First-principles data

Crystal & Space group & Case & Functional & E_vac − EF [eV] \\
\hline
intermetallic W2RuIr4Cu & P3m1 & (11-20) slab, 6.8 Å slab & SG4 & 4.49 \\